First-principles data

| Formula | System | Theory | Remark | Vertical level above valence band of GaN (charge +2 to +1) [eV] | Relaxation energy after the vertical transition (charge +2 to +1) [eV] | Vertical level above valence band of GaN (charge +1 to +2) [eV] | Relaxation energy after the vertical transition (charge +1 to +2) [eV] | Mass-weighted displacement ΔQ between the charge states (+2/+1) [amu^½ Å] |
|---|---|---|---|---|---|---|---|---|
| O interstitial defect near the HfO<sub>2</sub>–GaN(0001) interface | 3.3 Å into the GaN from interface 1, the Ga face, (0001), of GaN against HfO2, bonded to 4 Ga at charge +2, bonded to 2 Ga + 1 N at charge 0 | HSE06 hybrid DFT | one site in one model; includes a wider rearrangement of the stack; the defect moves or rebonds away from this site; this method missed its lab check; includes rebonding | 2.45 | 1.04 | 0.27 | 1.14 | 3.5 |